We ran hybrid DFT (HSE06) on Sr2Ir2GaSi in P4mm and found that its calculated band gap is 0.00 eV.
When Na2Ag3Br5 in C2/m is calculated with DFT-PBEsol (remark: doubtful), the hole mass (harmonic mean over directions) is 0.762 m_e.
We ran hybrid DFT (HSE06) on Ta4WRe in P4/mmm and found that its formation energy is -0.28 eV per atom.
We ran OFR2 on SnCSi in Imm2 and found that its density of states within about 0.2 eV of the Fermi level is 0.205 states/eV per atom.